formula, symmetry, system, method, remark, result
L12 ScGa3, Pm-3m, -, r²SCAN, not checked against measurements, ballistic conductance per area (across the (001) plane) 0.818 ×10¹⁵ S/m²; ballistic conductance per area (across the (110) plane) 0.815 ×10¹⁵ S/m²; ballistic conductance per area (across the (111) plane) 0.796 ×10¹⁵ S/m²; ballistic conductance per area (mean over all planes) 0.814 ×10¹⁵ S/m²
Y2Au2Sn, P4_2/mnm, cell and coordinates from the r²SCAN meta-GGA, r²SCAN, -, ballistic conductance per area (across the (001) plane) 0.368 ×10¹⁵ S/m²; ballistic conductance per area (across the (100) plane) 0.199 ×10¹⁵ S/m²; ballistic conductance per area (across the (110) plane) 0.200 ×10¹⁵ S/m²; ballistic conductance per area (across the (101) plane) 0.321 ×10¹⁵ S/m²; ballistic conductance per area (across the (111) plane) 0.297 ×10¹⁵ S/m²
BaIrP, P2_13, cell and coordinates from the r²SCAN meta-GGA, PBEsol, -, ballistic conductance per area (across the (001) plane) 0.191 ×10¹⁵ S/m²; ballistic conductance per area (across the (110) plane) 0.196 ×10¹⁵ S/m²; ballistic conductance per area (across the (111) plane) 0.204 ×10¹⁵ S/m²
BaNi2P4, Immm, r2SCAN-optimized geometry with lattice parameters a < b < c, PBEsol, -, ballistic conductance per area (across the (111) plane) 0.357 ×10¹⁵ S/m²
CsCl-type ScIr, -, cell and coordinates from the r²SCAN meta-GGA, r²SCAN, -, ballistic conductance per area (across the (001) plane) 0.236 ×10¹⁵ S/m²; ballistic conductance per area (across the (110) plane) 0.256 ×10¹⁵ S/m²; ballistic conductance per area (across the (111) plane) 0.260 ×10¹⁵ S/m²
skutterudite NiSb3, -, cell and coordinates from the r²SCAN meta-GGA, PBEsol, -, ballistic conductance per area (across the (001) plane) 0.406 ×10¹⁵ S/m²; ballistic conductance per area (across the (110) plane) 0.439 ×10¹⁵ S/m²; ballistic conductance per area (across the (111) plane) 0.450 ×10¹⁵ S/m²
MgOs3B4, Cmcm, "r²SCAN geometry, a < c < b setting", r2SCAN with spin–orbit coupling, -, ballistic conductance per area (across the (001) plane) 0.549 ×10¹⁵ S/m²; ballistic conductance per area (across the (100) plane) 0.438 ×10¹⁵ S/m²; ballistic conductance per area (across the (010) plane) 0.196 ×10¹⁵ S/m²; ballistic conductance per area (across the (110) plane) 0.427 ×10¹⁵ S/m²; ballistic conductance per area (across the (101) plane) 0.449 ×10¹⁵ S/m²; ballistic conductance per area (across the (011) plane) 0.457 ×10¹⁵ S/m²
Al2NiSc, Cmcm, -, r2SCAN with spin–orbit coupling, not checked against measurements, ballistic conductance per area (across the (111) plane) 0.521 ×10¹⁵ S/m²; ballistic conductance per area (mean over all planes) 0.471 ×10¹⁵ S/m²
TaRuTe4, Pmn21, "r2SCAN structure, axes a < b < c", LAK, "without dispersion, so weakly bound layers or chains may lie too far apart", ballistic conductance per area (across the (111) plane) 0.243 ×10¹⁵ S/m²
LaNi2In, Pmma, r2SCAN-optimized geometry with lattice parameters b < a < c, r²SCAN, -, ballistic conductance per area (across the (001) plane) 0.374 ×10¹⁵ S/m²; ballistic conductance per area (across the (100) plane) 0.454 ×10¹⁵ S/m²; ballistic conductance per area (across the (010) plane) 0.442 ×10¹⁵ S/m²; ballistic conductance per area (across the (110) plane) 0.451 ×10¹⁵ S/m²; ballistic conductance per area (across the (101) plane) 0.411 ×10¹⁵ S/m²; ballistic conductance per area (across the (011) plane) 0.450 ×10¹⁵ S/m²
L12 TiPt3, Pm-3m, r2SCAN structure, HSE06, -, ballistic conductance per area (across the (001) plane) 0.143 ×10¹⁵ S/m²; ballistic conductance per area (across the (110) plane) 0.151 ×10¹⁵ S/m²; ballistic conductance per area (across the (111) plane) 0.152 ×10¹⁵ S/m²
B33 ZrAl, -, -, HSE06, not checked against measurements, ballistic conductance per area (across the (111) plane) 0.694 ×10¹⁵ S/m²; ballistic conductance per area (mean over all planes) 0.566 ×10¹⁵ S/m²